Calculated properties

- Heusler MnCo2Si, gold replacing manganese, 1 out of 8: PBEsol DOS near EF (about ±0.4 eV) 0.516 states/eV per atom, spin polarization near EF 32.46 %, net spin magnetization integrated over the cell 34.57 Bohr magnetons, maximum atom-resolved spin moment 2.893 Bohr magnetons
- L12 AuCu3 in Pm-3m: r2SCAN+D3(BJ) DOS near EF (about ±0.4 eV) 0.269 states/eV per atom
- IrPtTe6 in R-3, manganese replacing iridium, 1 out of 4: r²SCAN DOS near EF (about ±0.4 eV) 0.420 states/eV per atom, spin polarization near EF 1.15 %, net spin magnetization integrated over the cell 2.808 Bohr magnetons, maximum atom-resolved spin moment 3.376 Bohr magnetons
- Ca3MgPd8 in P1: MS0 DOS near EF (about ±0.4 eV) 0.535 states/eV per atom
- FeCo9 in P-6m2, carbon replacing cobalt (site 2 of 5), with 11.1% carbon: AM05 DOS near EF (about ±0.4 eV) 1.049 states/eV per atom, spin polarization near EF -34.48 %, net spin magnetization integrated over the cell 13.22 Bohr magnetons, maximum atom-resolved spin moment 2.279 Bohr magnetons
- In4Ga4N7As in Pm, cadmium replacing gallium (site 2 of 4), with 12.5% cadmium: BEEF-vdW DOS near EF (about ±0.4 eV) 0.043 states/eV per atom
- BaV2P2 in I4/mmm, chromium replacing vanadium, 1 out of 10: r2SCAN+rVV10 DOS near EF (about ±0.4 eV) 0.624 states/eV per atom
- Nb4Pd4Si3Ge in Pm: r²SCAN DOS near EF (about ±0.4 eV) 0.535 states/eV per atom, energy of mixing ΔE_mix (reference states: NbPdSi and NbPdGe, both in space group Pnma) -0.530 meV atom⁻¹
- Pd7In in Fm-3m, silver replacing indium, 1 out of 4: HSE06 DOS near EF (about ±0.4 eV) 0.943 states/eV per atom
- ZrRu6P4 in P-6m2, neutral phosphorus on the ruthenium site (4-fold site), periodic cell with 33 atoms: N12 DOS near EF (about ±0.4 eV) 0.448 states/eV per atom
- TiWMoAl in F-43m: HSE06 DOS near EF (about ±0.4 eV) 0.742 states/eV per atom
- L10 CoPt, silver replacing cobalt, 1 out of 16: PBEsol DOS near EF (about ±0.4 eV) 1.132 states/eV per atom, spin polarization near EF -55.83 %, net spin magnetization integrated over the cell 34.1 Bohr magnetons, maximum atom-resolved spin moment 1.922 Bohr magnetons
- Sr3Al11 in Immm, neutral aluminum-site vacancy (6-fold site), periodic cell with 42 atoms: PBEsol DOS near EF (about ±0.4 eV) 0.397 states/eV per atom
- Ti5IrGa2 in I4/mmm, aluminum replacing gallium, with 25% aluminum: r2SCAN+SOC DOS near EF (about ±0.4 eV) 0.768 states/eV per atom
- La2Zn7Ga in P-4m2, neutral Zn vacancy (site 5 of 5), 30-atom cell: r2SCAN+SOC DOS near EF (about ±0.4 eV) 0.567 states/eV per atom
- IrGe4 in P3121, manganese replacing germanium (site 1 of 3), 1 out of 24: r²SCAN DOS near EF (about ±0.4 eV) 0.240 states/eV per atom, spin polarization near EF 5.49 %, net spin magnetization integrated over the cell 4.112 Bohr magnetons, maximum atom-resolved spin moment 4.115 Bohr magnetons
- La2Pd4GaAl3 in C222, zirconium replacing lanthanum, 1 out of 6: r²SCAN (remark: doubtful: the cells may differ in a second way, such as a distortion that only some of them made, so their differences needn't come from the stated change) DOS near EF (about ±0.4 eV) 0.642 states/eV per atom
- TaW6Mo in Cmmm, neutral Ta vacancy, 32-atom cell: HSE06 DOS near EF (about ±0.4 eV) 0.361 states/eV per atom
- Au13Cu3 in Amm2, neutral gold-site vacancy (site 2 of 7), periodic cell with 32 atoms: HSE06 DOS near EF (about ±0.4 eV) 0.212 states/eV per atom
- Ca2Nb4Ir3Pt in Amm2: PBEsol DOS near EF (about ±0.4 eV) 0.587 states/eV per atom, Hill shear modulus 52.34 GPa, VRH Young's modulus 141.0 GPa, highest zone-center phonon frequency of the computed cell 283.2 cm⁻¹, ν (Hill average) 0.346, polycrystalline longitudinal elastic wave velocity vl 4.728 km/s
- PtAg3 in Pm-3m: PBEsol (remark: doubtful) DOS near EF (about ±0.4 eV) 0.307 states/eV per atom
- LaYAgZn in F-43m: PBEsol DOS near EF (about ±0.4 eV) 1.028 states/eV per atom
- Zr3NiCu2Al3 in P31m, neutral copper self-interstitial, periodic cell with 27 atoms: OFR2 DOS near EF (about ±0.4 eV) 0.554 states/eV per atom
- pentaniobium trisilicide in P63/mcm, iron replacing silicon, 1 out of 12: HSE06 DOS near EF (about ±0.4 eV) 0.476 states/eV per atom